Calculated properties

Zr4CuAs (No. 124) | MACE-MPA-0 (machine-learned potential) | compression modulus: 117 GPa
TaRuCo2 (No. 139) | r²SCAN | ΔE_f: -0.05 eV atom⁻¹
LuYO4 (No. 8), (010) surface, 5.4 Å thick film | HSEsol+SOC | valence band maximum below the vacuum level: 4.74 eV
Y6MoO12 (No. 148), point defect Ti_Y, 1 in every 12 substituted | r2SCAN+D3(BJ) (remark: doubtful: differences from other cells or methods may come from unequal k-meshes, smearings or other settings) | largest on-site spin moment: 0.568 μB
NiC4N2H8O4 (No. 12), point defect Cl_O, 1 in every 8 substituted | HSE06 | calculated largest eigenvalue gap in the neighborhood of the Fermi level: 2.222 eV | calculated E_LUMO − E_HOMO: 2.222 eV | total magnetic moment per cell: 5 μB | largest on-site spin moment: 1.703 μB
V6GeSb (No. 200) | r²SCAN | unit cell dimension a: 4.826 Å
EuIrPt (No. 74) | r²SCAN | calculated bandgap energy: 0.00 eV
MnAgAl2 (P4/mmm) | PBEsol (remark: without LO-TO splitting) | highest Γ-point phonon frequency: 327 cm-1